Calculated properties

- initially bare monoclinic HfO2(-111), after adding 10.7 HCl per nm², one impact of a neutral 25 eV Ar atom, normal incidence, impact line 1.65 Å from a Cl atom 1.4 Å below the top and 0.67 Å from a H atom 4.0 Å below the top, slab at 0 K, at peak force on the projectile: r2SCAN molecular dynamics (remark: the total energy wasn't well conserved; one trajectory, not a mean) instantaneous projectile kinetic energy 9.61 eV
- H-terminated Si(111) with 5.2 H per nm² replaced by Cl, one impact of a neutral 50 eV Ar atom, polar angle 0°, aim 0.1 Å from highest Si, trajectory clearing H at 1.5 Å above the top by 0.10 Å and Si at the top by 0.10 Å, T_slab = 0 K, depth origin at the host's highest atom, positive downward: r2SCAN molecular dynamics (remark: one trajectory, not a mean) kinetic energy carried by the projectile 23.6 fs into the trajectory 22.26 eV, kinetic energy carried by the projectile 31 fs into the trajectory 8.00 eV, kinetic energy carried by the projectile 148.6 fs into the trajectory 0.18 eV, kinetic energy carried by the projectile 249.8 fs into the trajectory 1.61 eV, kinetic energy carried by the projectile 311.4 fs into the trajectory 2.21 eV, kinetic energy carried by the projectile 390.6 fs into the trajectory 2.21 eV